Computed values

r²SCAN+U+rVV10 run on triclinic Cu5O2(PO4)2 (P-1) finished: splitting (bipolar) = 0.00 eV
DFT-HSE06 run on monoclinic SrAg2MnV2O8 (C2/c) finished: splitting (bipolar) = 0.05 eV
r²SCAN+U+rVV10 run on monoclinic Cu3(SeO3)2F2 (C2/m) finished: splitting (bipolar) = 0.00 eV